Pt2AgGa (P4/mmm) / AM05 / mean density of states in a window of roughly ±0.4 eV centred on E_F: 0.251 states/eV per atom
SnPt2S2Te4 (C2/m) / rMS-RPBEl / mean density of states in a window of roughly ±0.4 eV centred on E_F: 0.263 states/eV per atom